Hf6CN (P-31c), Pb substituting for Hf, 1 in 24; r2SCAN+SOC; density of states within about 0.4 eV of the Fermi energy: 0.611 states/eV per atom
Ga4Zn3PdBa2 (P-4m2); PBEsol; density of states within about 0.4 eV of the Fermi energy: 0.503 states/eV per atom
VTiHf2O8 (Pmmm), Ta_Hf (site 1 of 2), 1-in-6 replacement; PBEsol; density of states within about 0.4 eV of the Fermi energy: 0.332 states/eV per atom; spin polarisation of the electronic states near the Fermi level: 77.39 %; total spin moment m_s of the cell: 3.99 Bohr magnetons; maximum spin magnetic moment on a single atom: 1.060 Bohr magnetons
Ni3Pd2Co3 (P3m1), Ag_Ni (site 3 of 3), x_Ag = 16.7%; HISS (remark: doubtful: the cells may be in different spin or electronic states, so their differences needn't come from the stated change); density of states within about 0.4 eV of the Fermi energy: 0.287 states/eV per atom; spin polarisation of the electronic states near the Fermi level: -24.14 %; total spin moment m_s of the cell: 17.09 Bohr magnetons; maximum spin magnetic moment on a single atom: 2.260 Bohr magnetons
Sc8As3PSe4 (R-3m), Cl_Se (site 1 of 2), 1-in-8 replacement; HISS; density of states within about 0.4 eV of the Fermi energy: 0.324 states/eV per atom
T′-La2CuO4 (I4/mmm), Ta substituting for La, 1 in 10; r2SCAN+SOC; density of states within about 0.4 eV of the Fermi energy: 0.092 states/eV per atom
Al2NbHf3C2 (P3m1); AM05; density of states within about 0.4 eV of the Fermi energy: 0.343 states/eV per atom
Ga3AlP2Sb2 (P3m1); r2SCAN+rVV10+SOC; density of states within about 0.4 eV of the Fermi energy: 0.046 states/eV per atom
Y8CSe3S4 (R-3m); HSE06; density of states within about 0.4 eV of the Fermi energy: 0.299 states/eV per atom
Zn2AgPd8 (C2/m), neutral Vac_Pd (site 2 of 4), cell size N_atoms = 33; r2SCAN+SOC; density of states within about 0.4 eV of the Fermi energy: 0.762 states/eV per atom
Pd12W (Im-3), neutral W_Pd, cell size N_atoms = 26; PBEsol; density of states within about 0.4 eV of the Fermi energy: 0.929 states/eV per atom
Co3AlSi5 (C2/c); HSEsol; density of states within about 0.4 eV of the Fermi energy: 0.339 states/eV per atom